First-principles data

Q: What does BEEF-vdW on rev-vdW-DF2 geometries give for an ordered monolayer of the alkyne C20H38 (R-C≡CH → RCC* + ½ H2, R = octadecyl) on (0001) face of bare ruthenium (coverage 4.54 molecules nm⁻², 2 per surface cell) (remark: not checked against measurements)?
A: The reaction energy per molecule (from the uncoated surface and the gas, negative if favourable) is -3.04 eV and the work function of the uncoated surface is 5.23 eV.

Q: What does optB88-vdW on rev-vdW-DF2 geometries give for an ordered monolayer of the alkyne C6H10 (R-C≡CH → RCC* + ½ H2, R = butyl) on (0001) face of bare cobalt (coverage 4.76 molecules nm⁻², 1 per surface cell) (remark: not checked against measurements)?
A: The reaction energy per molecule (from the uncoated surface and the gas, negative if favourable) is -2.28 eV.

Q: What does r²SCAN+rVV10 on rev-vdW-DF2 geometries give for an ordered monolayer of the phosphonic acid C11H25O4P (R-PO(OH)2 → RPO3H* + H*, R = 11-hydroxyundecyl, H* on a surface anion) on clean α-Al₂O₃(0001) surface (coverage 3.41 molecules nm⁻², 2 per surface cell) (remark: not checked against measurements; protons moved, so the layer isn't quite the equation's product; includes a rearrangement of the surface)?
A: The reaction energy per molecule (from the uncoated surface and the gas, negative if favourable) is -4.65 eV.

Task: estimate the optB88-vdW on rev-vdW-DF2 geometries result for an ordered monolayer of the phosphonic acid C4H11O3P (R-PO(OH)2 → RPO3H* + H*, R = butyl, H* on a surface anion) on pristine Cu₂O(111) (coverage 4.84 molecules nm⁻², 3 per surface cell) (remark: not checked against measurements; a non-stoichiometric surface may be more stable; not every molecule is bonded to the surface; protons moved, so the layer isn't quite the equation's product; includes a rearrangement of the surface).
Answer: reaction energy per molecule (from the uncoated surface and the gas, negative if favourable) -2.48 eV